According to r²SCAN, Mg6Au5Ge in Cmmm has a states at the Fermi level of 0.29 per eV per atom.
At the r²SCAN level, cubic Ca3Co4Sn13 intermetallic in Pm-3n shows a states at the Fermi level of 0.54 per eV per atom.
At the r²SCAN level, orthorhombic LaRh6In5 intermetallic in Cmmm shows a states at the Fermi level of 0.33 per eV per atom.
At the r²SCAN level, Sr2PdPt3Si4 in P-4m2 shows a states at the Fermi level of 0.42 per eV per atom.
According to r²SCAN, orthorhombic La2Pd5Zn5 intermetallic in Pmmm has a states at the Fermi level of 0.55 per eV per atom.
At the r²SCAN+U level, tetragonal iron iridium oxide (Fe2IrO6) in P42/mnm shows a states at the Fermi level of 0.39 per eV per atom.
At the r²SCAN level, monoclinic Y8CuZn2 intermetallic in C2/m shows a states at the Fermi level of 0.65 per eV per atom.
At the r²SCAN level, hexagonal calcium cobalt boride (CaCo3B2) in P6/mmm shows a states at the Fermi level of 0.27 per eV per atom.